Computed values

r2SCAN+rVV10 gives the (11-2) surface of AlCl3 (space group C2/m) an E_surf of 0.20 J/m2.